When the band of the Si-O stretch of OH bonded to Si (mixed with the motion of the slab's own bonds; the lower in wavenumber of 2 such; 4 modes per cell) at the reacting site before the step O-H* + Si(nPr)(OMe)3 → O-Si(OMe)3* + C3H8 on a-SiO2 with 4.1 surface OH sites per nm² (1.5 nm² cell) is calculated with DFT (PBEsol) (remark: such values missed their lab check in r2SCAN+rVV10; one small patch, and a learned potential made the glass), the intensity-weighted band centre (harmonic) is 944 1/cm.
When the band of the bend of OH bonded to Ga and Mo (one mode per cell) at the reacting site before the step O-H* + O-MoO2Cl* → (O)2MoO2* + HCl (earlier: MoO2Cl2 binds at O-H and loses Cl as HCl) on amorphous InGaZnO4 with 6.9 OH per nm² (1.2 nm² cell) is calculated with DFT (PBEsol) (remark: such values missed their lab check in r2SCAN+rVV10; one small patch, and a learned potential made the glass), the harmonic wavenumber is 865 1/cm.